Simulation summary

A surface Mo atom (bonded to 10 Mo, and to O and N of the adsorbate; 1.1 Å below the adsorbate-free surface's top heavy atom; Mo-Mo 2.63 to 3.20 Å, Mo-adsorbate O 2.02 Å, Mo-adsorbate N 2.14 Å) beside intact adsorbed NO on 0.5 ML O(3-fold hollow)/Mo(110)-(2×1) (coverage = 0.89/nm2) was studied in RPBE ΔSCF on r2SCAN+rVV10 geometries (remark: a bond of the surface opens), where its Mo 3d5/2 core-electron binding energy (CEBE) from EF on a scale anchored to one measured line equals 228.07 eV and its XPS chemical shift of Mo 3d5/2 from the substrate component equals 0.17 eV.